DFT results

elementary step MoO2(CH3)Cl* + H* → MoO2Cl* + CH4* on Mo(111) / optB88-vdW//rev-vdW-DF2 (remark: this method puts whole depositions too far uphill) / reaction energy (each species adsorbed separately) -0.04 eV
reaction RuCp(CO)* → Ru(Cp)* + CO* on Ru(10-11) / RPBE//rev-vdW-DF2 (remark: this method puts whole depositions too far uphill) / reaction energy (each species adsorbed separately) -0.16 eV